Simulation summary

When RbV2F7 (Cmmm) is calculated with PBE+U, the heat of formation is -3.19 eV/atom. We ran DFT-PBEsol on Ti4GaAlC2 (P-6m2) and found that its heat of formation is -0.80 eV/atom.